| Compound | Symmetry | Case | Method | Remark | Result |
|---|---|---|---|---|---|
| chalcopyrite-type FeAgS2 | - | temperature: 300 | Boltzmann equation in the hybrid HSE06 | - | mean width of the phonons, as a share of their frequency, at 300 K by the Boltzmann equation in HSE06 4.80 %; share of the lattice thermal conductivity that is tunnelling between modes at 300 K by the Boltzmann equation in HSE06 7.00 % |
| alpha-VO5S | - | temperature: 300 | Boltzmann equation in the hybrid HSE06 | - | mean width of the phonons, as a share of their frequency, at 300 K by the Boltzmann equation in HSE06 2.73 %; share of the lattice thermal conductivity that is tunnelling between modes at 300 K by the Boltzmann equation in HSE06 5.72 % |
| ThRu4As10P2 | C2/m | temperature: 300 | Boltzmann equation in the hybrid HSE06 | - | mean width of the phonons, as a share of their frequency, at 300 K by the Boltzmann equation in HSE06 0.65 %; share of the lattice thermal conductivity that is tunnelling between modes at 300 K by the Boltzmann equation in HSE06 3.80 % |
| V4MnZnK4O14 | C2/m, no. 12 | - | Boltzmann equation in the hybrid HSE06 | - | mean width of the phonons, as a share of their frequency, at 300 K by the Boltzmann equation in HSE06 10.59 % |
| VCa5O6 | C2/m, no. 12 | - | Boltzmann equation in the hybrid HSE06 | - | mean width of the phonons, as a share of their frequency, at 300 K by the Boltzmann equation in HSE06 1.46 % |
| CuTlO | C2/c, no. 15 | temperature: 300 | Boltzmann equation in the hybrid HSE06 | relaxed again to a b axis 13% longer than its try's | mean width of the phonons, as a share of their frequency, at 300 K by the Boltzmann equation in HSE06 12.70 % |
| Al2MnO4 spinel | - | temperature: 300, grain: 20 | Boltzmann equation in the hybrid HSE06 | - | mean width of the phonons, as a share of their frequency, at 300 K by the Boltzmann equation in HSE06 1.10 %; share of the lattice thermal conductivity that is tunnelling between modes at 300 K by the Boltzmann equation in HSE06 3.63 % |
| MoInO3 | R3c, no. 161 | temperature: 300 | Boltzmann equation in the hybrid HSE06 | - | mean width of the phonons, as a share of their frequency, at 300 K by the Boltzmann equation in HSE06 1.40 %; share of the lattice thermal conductivity that is tunnelling between modes at 300 K by the Boltzmann equation in HSE06 1.67 % |
| PdCuO2 | Pmna, no. 53 | temperature: 300 | Boltzmann equation in the hybrid HSE06 | - | mean width of the phonons, as a share of their frequency, at 300 K by the Boltzmann equation in HSE06 0.50 %; share of the lattice thermal conductivity that is tunnelling between modes at 300 K by the Boltzmann equation in HSE06 0.00 % |
| VMg3O4 | Cmmm, no. 65 | temperature: 300, grain: 20 | Boltzmann equation in the hybrid HSE06 | - | mean width of the phonons, as a share of their frequency, at 300 K by the Boltzmann equation in HSE06 0.75 %; share of the lattice thermal conductivity that is tunnelling between modes at 300 K by the Boltzmann equation in HSE06 1.56 % |
| Cs8TlPb6BiO12 | R3 | temperature: 300 | Boltzmann equation in the hybrid HSE06 | - | mean width of the phonons, as a share of their frequency, at 300 K by the Boltzmann equation in HSE06 10.14 % |
| Cr4InCuS8 | F-43m, no. 216 | temperature: 300 | Boltzmann equation in the hybrid HSE06 | - | mean width of the phonons, as a share of their frequency, at 300 K by the Boltzmann equation in HSE06 0.95 %; share of the lattice thermal conductivity that is tunnelling between modes at 300 K by the Boltzmann equation in HSE06 1.67 % |
| Pd3CuO4 | Pmna, no. 53 | temperature: 300 | Boltzmann equation in the hybrid HSE06 | - | mean width of the phonons, as a share of their frequency, at 300 K by the Boltzmann equation in HSE06 0.40 %; share of the lattice thermal conductivity that is tunnelling between modes at 300 K by the Boltzmann equation in HSE06 0.00 % |
| murdochite-type MnMg6O8 | - | temperature: 300 | Boltzmann equation in the hybrid HSE06 | - | mean width of the phonons, as a share of their frequency, at 300 K by the Boltzmann equation in HSE06 1.00 %; share of the lattice thermal conductivity that is tunnelling between modes at 300 K by the Boltzmann equation in HSE06 4.26 % |
| LiNiCrP2O8 | Cm, no. 8 | temperature: 300 | Boltzmann equation in the hybrid HSE06 | - | mean width of the phonons, as a share of their frequency, at 300 K by the Boltzmann equation in HSE06 2.03 %; share of the lattice thermal conductivity that is tunnelling between modes at 300 K by the Boltzmann equation in HSE06 4.58 % |
| MnMgO2 | R-3m, no. 166 | temperature: 300, grain: 20 | Boltzmann equation in the hybrid HSE06 | - | mean width of the phonons, as a share of their frequency, at 300 K by the Boltzmann equation in HSE06 2.57 %; share of the lattice thermal conductivity that is tunnelling between modes at 300 K by the Boltzmann equation in HSE06 3.18 % |
| AlV(BO3)2 | R-3 | temperature: 300, grain: 20 | Boltzmann equation in the hybrid HSE06 | - | mean width of the phonons, as a share of their frequency, at 300 K by the Boltzmann equation in HSE06 0.60 %; share of the lattice thermal conductivity that is tunnelling between modes at 300 K by the Boltzmann equation in HSE06 0.90 % |
| calcite-type VBO3 | - | temperature: 300 | Boltzmann equation in the hybrid HSE06 | - | mean width of the phonons, as a share of their frequency, at 300 K by the Boltzmann equation in HSE06 0.57 %; share of the lattice thermal conductivity that is tunnelling between modes at 300 K by the Boltzmann equation in HSE06 0.83 % |
| ZnTcO3 | R3c | temperature: 300 | Boltzmann equation in the hybrid HSE06 | - | mean width of the phonons, as a share of their frequency, at 300 K by the Boltzmann equation in HSE06 2.48 %; share of the lattice thermal conductivity that is tunnelling between modes at 300 K by the Boltzmann equation in HSE06 7.02 % |
| NbCuCs2Te4 | Fddd, no. 70 | temperature: 300 | Boltzmann equation in the hybrid HSE06 | - | mean width of the phonons, as a share of their frequency, at 300 K by the Boltzmann equation in HSE06 8.86 % |
| MgCo2V2O8 | C2/m | temperature: 300 | Boltzmann equation in the hybrid HSE06 | - | mean width of the phonons, as a share of their frequency, at 300 K by the Boltzmann equation in HSE06 2.29 %; share of the lattice thermal conductivity that is tunnelling between modes at 300 K by the Boltzmann equation in HSE06 7.27 % |